Computed values

GaSb4Te7 (No. 164); r2SCAN+rVV10; color coordinate L* 86; a* value -1; yellowness (b*) -4; CIELAB chroma 4
NaTl2V3F12 (No. 166); r2SCAN+U; formation enthalpy -2.93 eV atom⁻¹